We ran SCAN on karrooite (MgTi2O5) (Cmcm) (+2% biaxial strain in the (100) plane) (remark: doubtful) and found that its orientationally averaged effective hole mass (harmonic average) is 2.976 m_e. We ran MACE-MPA-0+D3(BJ) (machine-learned potential) on GeC2O6 (C2) and found that its G$_{VRH}$ is 71.80 GPa, its polycrystalline Young's modulus (Hill) is 178.9 GPa, its VRH Poisson's ratio is 0.246, its longitudinal sound velocity v$_{l}$ (polycrystalline) is 7.523 km/s, its polycrystalline transverse sound velocity is 4.367 km/s and its θ$_{D}$ from the mean sound velocity is 682.6 K. When cubic Ga$_{3}$Te$_{4}$ (gallium telluride) (Fd-3m, no. 227) is calculated with PBE+D3(BJ) (remark: doubtful: it includes the strain energy of another functional's geometry), the formation energy from the elements is -0.17 eV per atom. We ran PET-MAD-S 1.6 (machine-learned potential) on YGaN2 (R-3m) (remark: without LO-TO splitting) and found that its highest Γ-point phonon frequency is 626 cm^-1.